First-principles data

(010) monoclinic Al2 As3 Ga1 In1 Sb1 surface (space group Cm, No. 8), film thickness 4.2 Å by PBE0@PBE → electron affinity 3.03 eV